Relaxed structures from a DFT study of Cd on Ga's site at the Ga core of the 30° Shockley partial in GaAs (F-43m)

They can include metastable forms and reference structures, such as a clean host or a free molecule. Learned potentials proposed many of the starting structures, and made any amorphous part.

The defect in the dipole's cell (As288CdGa287, charge -1), relaxed in r2SCAN:
576
Lattice="21.4436 -19.6645 0.9696 20.3312 19.6645 -0.8532 0 0 16.0337" pbc="T T T"
As 12.492 9.409 -0.36
Ga 28.73 10.219 -0.287
As 17.199 6.137 -0.184
As 24.159 6.113 -0.153
Ga 19.524 6.945 -0.152
Ga 26.464 6.931 -0.206
As 19.491 9.397 -0.164
As 26.436 9.383 -0.21
Ga 14.833 10.214 -0.233
Ga 21.814 10.201 -0.159
As 14.858 12.675 -0.206
As 21.916 2.851 -0.072
Ga 17.265 3.687 -0.119
Ga 24.225 3.663 -0.099
As 21.804 12.659 -0.121
Ga 17.195 13.483 -0.132
Ga 24.114 13.469 -0.15
As 24.135 15.928 -0.075
Ga 22.028 0.401 0.045
As 17.254 15.942 -0.046
Ga 19.587 16.774 -0.02
As 12.969 -0.455 0.142
Ga 15.214 0.417 0.053
Ga 26.865 -2.867 0.236
Ga 12.985 -2.917 0.288
As 29.293 -6.937 0.401
As 31.644 -3.587 0.394
Ga 10.729 -6.308 0.471
Ga 31.624 -6.068 0.495
As 10.756 -3.897 0.477
As 8.393 -7.01 0.596
Ga 6.097 -2.906 0.721
Ga 34.001 -2.809 0.86
As 6.138 -0.429 0.861
Ga 3.901 0.442 0.967
As 41.226 -0.422 1.099
Ga 38.936 0.413 1.16
As 4.218 2.886 1.204
As 34.163 -0.366 1.278
Ga 6.578 3.688 1.266
As 6.633 6.146 1.368
Ga 34.491 3.747 1.506
As 34.529 6.189 1.537
Ga 8.978 6.93 1.556
Ga 11.32 10.254 1.613
As 11.426 2.81 1.683
As 32.193 2.993 1.676
As 13.689 6.133 1.721
Ga 29.915 6.991 1.669
As 29.911 9.431 1.686
As 9.581 -0.623 1.766
Ga 13.743 3.677 1.797
Ga 27.686 3.672 1.847
As 27.631 6.126 1.787
Ga 16.021 6.948 1.807
As 16.001 9.404 1.786
As 22.967 9.384 1.823
Ga 18.335 10.208 1.847
Ga 25.277 10.193 1.802
As 25.261 12.648 1.838
As 25.393 2.836 1.901
As 18.435 2.861 1.911
Ga 20.751 3.676 1.921
As 20.684 6.126 1.864
Ga 23.002 6.931 1.851
As 18.343 12.667 1.877
Ga 20.667 13.481 1.904
As 23.221 -0.421 2.047
As 30.045 -0.412 1.955
Ga 25.526 0.39 2.004
As 20.709 15.943 1.978
Ga 23.025 16.771 1.961
As 16.278 -0.412 2.114
Ga 11.763 0.396 2.076
Ga 18.577 0.413 2.069
As 18.731 -16.786 2.209
Ga 21.04 -15.952 2.176
As 21.043 -3.684 2.19
Ga 16.409 -2.864 2.217
Ga 23.356 -2.87 2.191
As 21.104 -13.497 2.251
Ga 16.499 -12.666 2.313
Ga 23.424 -12.68 2.262
As 16.506 -10.216 2.337
As 23.446 -10.224 2.29
Ga 18.812 -9.401 2.292
Ga 25.771 -9.412 2.333
As 25.766 -6.956 2.306
As 18.789 -6.95 2.274
Ga 21.101 -6.135 2.257
As 14.117 -3.702 2.307
As 28.054 -3.682 2.286
Ga 30.376 -2.824 2.322
Ga 14.155 -6.156 2.352
Ga 28.094 -6.137 2.379
Ga 9.553 -3.013 2.409
Ga 32.172 0.652 2.377
As 30.441 -10.258 2.481
Ga 11.889 -9.442 2.463
As 11.864 -6.999 2.496
As 32.793 -6.934 2.534
Ga 7.231 -6.208 2.617
As 7.249 -3.76 2.671
Ga 7.491 0.412 2.748
Ga 35.139 -6.151 2.757
As 35.191 -3.693 2.841
Ga 37.549 -2.892 2.937
As 2.832 -0.424 2.977
Ga 0.55 0.429 3.032
As 37.791 -0.436 3.145
Ga 35.509 0.365 3.243
As 7.792 2.827 3.258
As 35.618 2.856 3.461
Ga 10.165 3.586 3.607
As 10.158 6.071 3.592
Ga 33.38 6.989 3.561
As 12.477 9.404 3.642
Ga 31.085 3.845 3.69
As 31.053 6.26 3.681
Ga 12.487 6.93 3.697
Ga 28.757 10.218 3.706
As 14.926 2.856 3.845
As 28.844 2.858 3.842
As 17.192 6.129 3.828
As 24.175 6.089 3.835
Ga 26.47 6.942 3.794
As 26.468 9.394 3.779
Ga 14.807 10.217 3.768
Ga 21.833 10.19 3.837
As 14.848 12.682 3.804
As 21.919 2.853 3.935
Ga 24.231 3.65 3.895
Ga 17.255 3.677 3.896
Ga 19.519 6.945 3.866
As 19.495 9.398 3.854
As 21.814 12.658 3.897
Ga 17.188 13.483 3.891
Ga 24.126 13.477 3.865
As 24.179 15.943 3.933
Ga 22.061 0.405 4.042
Ga 28.915 0.378 3.979
As 17.235 15.944 3.972
Ga 19.558 16.797 3.985
As 19.767 -0.417 4.063
As 26.63 -0.426 4.057
Ga 15.056 0.412 4.087
As 22.185 -16.774 4.172
Ga 17.577 -15.96 4.23
Ga 24.512 -15.947 4.184
As 17.577 -3.688 4.217
As 24.531 -3.691 4.22
Ga 19.878 -2.866 4.185
As 12.731 -0.435 4.199
As 17.639 -13.501 4.299
As 24.582 -13.493 4.268
Ga 19.948 -12.679 4.264
Ga 26.914 -12.682 4.332
As 19.965 -10.222 4.293
Ga 22.28 -9.406 4.29
As 15.327 -6.962 4.341
As 22.265 -6.953 4.271
Ga 17.63 -6.139 4.28
Ga 24.586 -6.143 4.295
Ga 12.938 -2.884 4.3
Ga 26.851 -2.868 4.254
As 13.053 -10.24 4.44
As 26.947 -10.221 4.351
Ga 15.35 -9.41 4.352
As 29.299 -6.934 4.409
As 31.662 -3.585 4.4
Ga 29.282 -9.406 4.46
Ga 10.668 -6.144 4.488
Ga 31.632 -6.068 4.501
As 10.637 -3.663 4.501
As 8.385 -6.996 4.605
Ga 6.165 -2.905 4.725
As 6.414 -0.438 4.819
Ga 34.045 -2.848 4.854
Ga 4.088 0.42 4.938
Ga 32.258 0.648 4.861
As 41.15 -0.405 5.122
Ga 38.862 0.423 5.201
As 4.247 2.878 5.201
As 34.382 -0.433 5.274
Ga 6.594 3.68 5.259
As 6.643 6.141 5.365
Ga 34.511 3.752 5.485
As 34.536 6.193 5.545
As 32.23 2.973 5.639
Ga 8.984 6.931 5.558
Ga 11.324 10.255 5.625
As 11.379 2.782 5.713
As 13.668 6.11 5.732
Ga 29.901 7.005 5.709
As 29.892 9.441 5.716
Ga 13.716 3.647 5.813
Ga 27.67 3.683 5.827
As 27.617 6.137 5.799
Ga 16.001 6.933 5.814
Ga 23.016 6.929 5.824
As 23.023 9.341 5.754
As 15.962 9.392 5.773
Ga 25.282 10.177 5.781
As 30.245 -0.354 5.948
As 18.439 2.858 5.916
As 25.376 2.851 5.919
Ga 20.751 3.685 5.927
As 20.687 6.133 5.876
Ga 18.29 10.19 5.853
As 25.25 12.637 5.857
As 18.352 12.657 5.88
Ga 20.669 13.519 5.909
Ga 18.594 0.412 6.04
Ga 25.485 0.402 6.047
As 20.707 15.974 5.957
Ga 23.03 16.786 5.953
As 16.302 -0.421 6.06
As 23.193 -0.422 6.075
As 18.714 -16.779 6.222
Ga 21.031 -15.95 6.187
As 21.039 -3.684 6.205
Ga 16.409 -2.872 6.21
Ga 23.351 -2.87 6.204
As 21.1 -13.494 6.261
Ga 16.503 -12.664 6.319
Ga 23.419 -12.672 6.271
As 16.505 -10.214 6.349
As 23.449 -10.217 6.298
Ga 18.811 -9.4 6.303
Ga 25.775 -9.404 6.343
As 18.787 -6.949 6.288
As 25.775 -6.946 6.314
Ga 14.158 -6.162 6.346
Ga 21.098 -6.135 6.27
As 14.117 -3.71 6.285
As 28.078 -3.661 6.289
Ga 30.405 -2.786 6.319
Ga 11.62 0.381 6.273
Ga 11.875 -9.446 6.443
As 11.863 -7.004 6.438
Ga 28.106 -6.122 6.384
As 30.446 -10.259 6.489
As 32.791 -6.934 6.546
Ga 7.214 -6.221 6.635
Ga 9.519 -3.012 6.625
As 7.224 -3.776 6.717
Ga 35.135 -6.151 6.777
As 35.18 -3.691 6.878
As 2.871 -0.408 6.914
Ga 7.351 0.44 6.946
Ga 37.533 -2.88 6.959
Ga 0.58 0.428 6.989
As 37.71 -0.417 7.202
As 9.512 -0.617 7.258
Ga 35.415 0.443 7.334
As 7.756 2.859 7.286
As 35.601 2.902 7.481
Ga 10.145 3.605 7.63
As 10.15 6.083 7.605
Ga 33.37 6.993 7.567
Ga 31.085 3.728 7.675
As 31.07 6.18 7.677
Ga 12.485 6.934 7.708
As 12.485 9.407 7.657
Ga 28.711 10.217 7.732
As 28.814 2.883 7.839
As 17.17 6.102 7.832
Ga 26.45 6.939 7.811
As 26.418 9.388 7.807
Ga 14.823 10.211 7.784
As 14.859 12.673 7.811
Ga 29.002 0.44 7.912
As 14.933 2.838 7.851
As 21.914 2.855 7.944
Ga 17.244 3.665 7.898
Ga 24.219 3.68 7.918
As 24.146 6.126 7.863
Ga 19.478 6.941 7.865
As 19.368 9.355 7.85
Cd 21.802 10.201 7.853
As 21.805 12.78 7.902
Ga 17.198 13.48 7.885
Ga 24.102 13.51 7.868
As 24.155 15.962 7.943
As 26.702 -0.413 8.032
As 17.256 15.941 7.971
Ga 19.586 16.785 7.997
As 19.724 -0.413 8.081
Ga 15.207 0.405 8.07
Ga 22.026 0.406 8.061
As 22.191 -16.776 8.172
Ga 17.578 -15.954 8.248
Ga 24.52 -15.95 8.181
As 17.56 -3.683 8.228
As 24.542 -3.683 8.226
Ga 19.865 -2.863 8.194
As 12.963 -0.464 8.159
As 17.638 -13.497 8.311
As 24.585 -13.495 8.268
Ga 19.948 -12.677 8.275
Ga 26.919 -12.692 8.333
As 19.968 -10.221 8.301
Ga 22.283 -9.404 8.3
As 22.271 -6.95 8.279
Ga 17.617 -6.136 8.29
Ga 24.592 -6.136 8.302
Ga 12.981 -2.924 8.306
Ga 26.863 -2.859 8.253
As 13.031 -10.221 8.447
As 26.948 -10.228 8.357
Ga 15.337 -9.41 8.361
As 15.311 -6.958 8.353
As 29.295 -6.937 8.418
As 31.646 -3.587 8.411
Ga 29.281 -9.41 8.467
Ga 10.722 -6.311 8.488
Ga 31.626 -6.069 8.512
As 10.753 -3.901 8.495
As 8.387 -7.012 8.614
Ga 6.108 -2.882 8.738
Ga 34.005 -2.81 8.877
As 6.144 -0.411 8.879
Ga 3.901 0.448 8.984
As 41.225 -0.414 9.115
Ga 38.936 0.416 9.176
As 4.218 2.891 9.221
As 34.166 -0.367 9.295
Ga 6.579 3.69 9.284
As 6.633 6.147 9.386
Ga 34.489 3.747 9.522
As 34.527 6.189 9.552
Ga 8.979 6.931 9.574
Ga 11.323 10.253 9.635
As 11.421 2.807 9.7
As 32.191 2.993 9.69
As 13.681 6.128 9.739
Ga 29.906 6.994 9.689
As 29.894 9.434 9.71
As 9.579 -0.625 9.784
Ga 13.737 3.673 9.814
As 27.622 6.133 9.806
Ga 16.011 6.945 9.82
As 15.966 9.4 9.818
Ga 18.294 10.196 9.846
As 25.254 12.644 9.845
As 18.433 2.857 9.925
As 25.383 2.851 9.925
Ga 20.746 3.685 9.935
Ga 27.679 3.678 9.866
As 20.684 6.132 9.87
Ga 23.013 6.93 9.9
Ga 25.278 10.181 9.85
As 18.349 12.663 9.89
Ga 20.666 13.525 9.902
As 30.045 -0.411 9.97
Ga 25.522 0.402 10.023
As 23.019 9.343 9.951
As 20.7 15.976 10.011
Ga 23.024 16.781 9.975
As 16.276 -0.415 10.131
As 23.219 -0.419 10.063
Ga 11.761 0.393 10.093
Ga 18.575 0.412 10.086
As 18.729 -16.784 10.226
Ga 21.04 -15.952 10.192
As 21.043 -3.683 10.207
Ga 16.407 -2.867 10.234
Ga 23.356 -2.868 10.208
As 21.105 -13.497 10.268
Ga 16.497 -12.666 10.329
Ga 23.424 -12.68 10.278
As 23.448 -10.224 10.306
Ga 18.81 -9.401 10.308
Ga 25.772 -9.411 10.349
As 25.767 -6.955 10.323
As 18.788 -6.949 10.291
Ga 21.1 -6.134 10.274
As 14.115 -3.705 10.325
As 28.054 -3.681 10.3
Ga 30.377 -2.823 10.337
As 16.503 -10.216 10.352
Ga 14.153 -6.159 10.37
Ga 28.094 -6.136 10.394
Ga 9.552 -3.015 10.428
Ga 32.173 0.652 10.391
As 30.443 -10.258 10.501
Ga 11.876 -9.443 10.483
As 11.86 -7 10.512
As 32.794 -6.935 10.552
Ga 7.22 -6.209 10.633
As 7.249 -3.759 10.686
Ga 35.14 -6.154 10.773
Ga 7.494 0.419 10.768
As 35.195 -3.695 10.859
Ga 37.553 -2.892 10.953
As 2.833 -0.416 10.995
Ga 0.548 0.426 11.054
As 37.794 -0.435 11.163
Ga 35.511 0.365 11.259
As 7.793 2.832 11.277
As 35.618 2.855 11.476
Ga 10.167 3.588 11.626
As 10.159 6.072 11.612
Ga 33.38 6.988 11.577
Ga 31.085 3.844 11.706
As 31.053 6.259 11.695
Ga 12.488 6.931 11.717
As 12.476 9.404 11.673
Ga 28.757 10.219 11.747
As 17.192 6.129 11.84
Ga 26.469 6.944 11.821
As 19.496 9.398 11.85
As 26.466 9.395 11.83
Ga 14.806 10.218 11.803
As 14.847 12.682 11.825
As 14.926 2.856 11.861
As 21.919 2.853 11.948
As 28.844 2.857 11.857
Ga 17.255 3.677 11.909
Ga 24.231 3.651 11.936
As 24.175 6.091 11.887
Ga 19.519 6.946 11.867
Ga 21.834 10.191 11.879
As 21.814 12.66 11.891
Ga 17.187 13.482 11.89
Ga 24.125 13.478 11.867
As 24.179 15.943 11.945
Ga 28.916 0.377 11.995
As 17.236 15.943 11.993
Ga 19.558 16.795 12.02
As 19.767 -0.417 12.081
As 26.63 -0.427 12.071
Ga 15.056 0.413 12.104
Ga 22.061 0.406 12.058
As 22.182 -16.776 12.191
Ga 17.577 -15.96 12.247
Ga 24.511 -15.948 12.202
As 17.577 -3.688 12.235
As 24.531 -3.691 12.236
Ga 19.878 -2.866 12.202
As 12.731 -0.435 12.216
As 17.639 -13.501 12.315
As 24.581 -13.493 12.286
Ga 19.948 -12.679 12.281
Ga 26.913 -12.682 12.349
As 19.965 -10.223 12.308
Ga 22.28 -9.407 12.306
As 22.265 -6.953 12.287
Ga 17.63 -6.139 12.297
Ga 24.586 -6.143 12.311
Ga 12.938 -2.884 12.318
Ga 26.851 -2.869 12.268
As 26.947 -10.221 12.368
Ga 15.35 -9.41 12.368
As 15.327 -6.962 12.358
As 29.299 -6.935 12.425
As 31.663 -3.586 12.415
As 13.053 -10.241 12.454
Ga 29.281 -9.407 12.477
Ga 10.668 -6.144 12.505
Ga 31.632 -6.068 12.517
As 10.637 -3.664 12.519
As 8.384 -6.996 12.62
Ga 6.165 -2.905 12.738
As 6.414 -0.438 12.836
Ga 34.045 -2.848 12.869
Ga 32.259 0.646 12.875
Ga 4.089 0.42 12.957
As 41.151 -0.408 13.152
Ga 38.863 0.422 13.221
As 4.247 2.877 13.22
As 34.383 -0.433 13.29
Ga 6.594 3.679 13.279
As 6.643 6.14 13.383
Ga 34.513 3.751 13.5
As 34.538 6.192 13.56
Ga 8.983 6.931 13.576
Ga 11.319 10.256 13.647
As 11.384 2.786 13.731
As 32.232 2.971 13.653
Ga 29.909 7.001 13.728
As 29.91 9.438 13.738
Ga 13.723 3.653 13.831
Ga 27.676 3.677 13.846
As 13.677 6.115 13.751
As 27.626 6.131 13.817
Ga 16.012 6.939 13.828
As 15.997 9.397 13.807
Ga 25.276 10.189 13.831
As 25.385 2.837 13.943
As 18.441 2.861 13.931
Ga 20.755 3.676 13.942
As 20.686 6.126 13.882
Ga 23.003 6.93 13.875
As 22.966 9.382 13.885
Ga 18.334 10.203 13.852
As 25.255 12.642 13.864
As 18.346 12.662 13.893
Ga 20.671 13.48 13.905
As 30.247 -0.356 13.963
As 20.716 15.942 13.99
Ga 23.032 16.778 13.967
As 16.303 -0.418 14.077
As 23.194 -0.424 14.091
Ga 18.595 0.413 14.057
Ga 25.489 0.39 14.067
As 18.713 -16.78 14.239
Ga 21.03 -15.951 14.205
As 21.04 -3.685 14.222
Ga 16.41 -2.869 14.227
Ga 23.352 -2.872 14.221
As 21.099 -13.495 14.278
Ga 16.505 -12.664 14.335
Ga 23.419 -12.673 14.288
As 23.447 -10.218 14.314
Ga 18.813 -9.401 14.318
As 18.787 -6.949 14.305
As 25.775 -6.947 14.331
Ga 21.099 -6.136 14.286
As 14.119 -3.707 14.303
As 28.078 -3.664 14.303
Ga 30.405 -2.788 14.335
Ga 11.622 0.384 14.289
As 16.507 -10.215 14.364
Ga 25.773 -9.405 14.36
Ga 14.161 -6.16 14.364
Ga 28.105 -6.123 14.4
As 30.442 -10.258 14.51
Ga 11.889 -9.445 14.462
As 11.867 -7.003 14.454
As 32.789 -6.933 14.564
Ga 7.225 -6.22 14.65
Ga 9.52 -3.011 14.643
As 7.223 -3.777 14.732
Ga 35.133 -6.149 14.794
As 35.176 -3.689 14.897
As 2.87 -0.416 14.932
Ga 37.529 -2.881 14.975
Ga 0.582 0.428 15.012
Ga 7.348 0.433 14.965
As 37.707 -0.418 15.22
As 9.514 -0.616 15.274
As 7.756 2.854 15.305
Ga 35.413 0.443 15.351
As 35.601 2.902 15.498
Ga 10.146 3.605 15.648
As 10.153 6.084 15.622
Ga 33.378 6.992 15.584
Ga 31.091 3.723 15.691
As 31.079 6.175 15.694
Ga 12.489 6.936 15.725
Ga 29.005 0.434 15.928
As 14.949 2.856 15.868
As 28.821 2.877 15.855
As 26.707 -0.424 16.048
As 19.725 -0.413 16.098
As 22.192 -16.777 16.19
Ga 24.52 -15.951 16.2
As 17.562 -3.682 16.245
As 24.542 -3.685 16.242
Ga 19.866 -2.863 16.211
Ga 17.578 -15.955 16.265
As 17.638 -13.497 16.328
As 24.584 -13.496 16.286
Ga 19.948 -12.677 16.292
As 19.968 -10.222 16.318
Ga 22.283 -9.405 16.316
As 22.271 -6.951 16.296
Ga 17.619 -6.135 16.307
Ga 24.592 -6.138 16.319
Ga 26.918 -12.693 16.351
As 26.945 -10.229 16.375
Ga 15.346 -9.409 16.378
As 15.314 -6.957 16.369
As 13.043 -10.222 16.464
Ga 29.276 -9.41 16.484
